Simulation summary

At the r²SCAN level, the (100) surface of MgCd2Hg2Se5 (I-4m2) (4.3 Å film) shows an electron affinity χ of 3.97 eV.
At the r²SCAN level, the (11-20) surface of Cs2KI3 (P-3m1) (t_film = 10.5 Å) shows an electron affinity χ of 1.28 eV.
According to HISS, the (010) surface of Sr2Ag2ZrS5 (C2/m) (t_film = 7.7 Å) has an electron affinity χ of 3.08 eV.
According to HSE06, the (100) surface of AcZnPO (P4/nmm) (t_film = 18.3 Å) has an electron affinity χ of 2.39 eV.